DFT results

Mn3 Nb2 Sc1 in No. 123 was studied in DFT-LDA, where its near-Fermi-level density of states (DOS, window half-width ≈ 0.2 eV) equals 1.126 states/eV per atom, its degree of spin polarisation around E_F equals -39.36 % and its largest local magnetic moment (spin contribution) equals 1.699 Bohr magnetons.